First-principles data

LDA (VWN) gives the (001) face of NiAu8 in I4/mmm (d_slab = 8.0 Å) (remark: doubtful: it includes the strain energy of another functional's geometry) a specific surface energy of 1.51 J/m².
PET-OMat-S (machine-learned potential) predicts that the (010) face of CuIrS2 in P21/m (d_slab = 12.5 Å) has a specific surface energy of 0.87 J/m².
DFT (PBEsol) predicts that the (11-20) face of HfZrSbAs in P-6m2 (d_slab = 5.8 Å) has a specific surface energy of 1.60 J/m².
PET-OMat-S (machine-learned potential) gives the (110) face of Ta5W4Al in P4/mmm (d_slab = 4.6 Å) a specific surface energy of 2.54 J/m².
r2SCAN meta-GGA predicts that the (100) face of TiNbGe in I4/mmm (d_slab = 11.2 Å) has a specific surface energy of 2.24 J/m².
MS-PBEl predicts that the (010) face of La5FeAg2 in Pbam (d_slab = 6.1 Å) (remark: doubtful: it includes the strain energy of another functional's geometry) has a specific surface energy of 0.68 J/m².
HISS gives the (110) surface of MoRu2Ni2 in I4mm (3.7 Å film) (remark: doubtful: it includes the strain energy of another functional's geometry) a specific surface energy of 2.61 J/m².
r2SCAN meta-GGA predicts that the (010) surface of In2B2As3Sb in Cm (9.3 Å film) has a specific surface energy of 0.28 J/m².
WC gives the (110) surface of B2NP in Pmc21 (5.0 Å film) (remark: doubtful: it includes the strain energy of another functional's geometry) a specific surface energy of 0.46 J/m².
HISS predicts that the (010) face of K2HgTe2 in C2/m (d_slab = 14.1 Å) (remark: doubtful: it includes the strain energy of another functional's geometry) has a specific surface energy of 0.11 J/m².
r2SCAN meta-GGA predicts that the (110) face of IrNiCu2 in P4mm (d_slab = 5.5 Å) has a specific surface energy of 2.33 J/m².
DFT (PBEsol) predicts that the (10-10) face of Ti2Co3Ge in P63/mmc (d_slab = 12.5 Å) has a specific surface energy of 2.84 J/m².
BEEF-vdW gives the (001) face of YbFe4Ge2 in P42/mnm (d_slab = 9.4 Å) (remark: doubtful: it includes the strain energy of another functional's geometry) a specific surface energy of 1.62 J/m².
optB86b-vdW gives the (11-20) face of KOsF6 in R-3 (d_slab = 11.3 Å) (remark: doubtful: it includes the strain energy of another functional's geometry) a specific surface energy of 0.22 J/m².
HSE06 hybrid DFT predicts that the (10-10) face of V2W in P63/mmc (d_slab = 4.2 Å) (remark: doubtful: it includes the strain energy of another functional's geometry) has a specific surface energy of 3.42 J/m².
PET-OMAD-S (machine-learned potential) predicts that the (010) surface of Au4Al in Cmmm (4.9 Å film) has a specific surface energy of 0.97 J/m².